* amorphous InGaZnO<sub>4</sub> (a-InGaZnO<sub>4</sub>), O atom (bonded to 1 In, 1 Ga and 2 Zn at 1.83 to 2.32 Å), melt-quench model no. 4, without defects: r2SCAN with semicore states (remark: such values missed their lab check; a learned potential made the glass) quadrupole coupling C_Q of ¹⁷O -2.80 MHz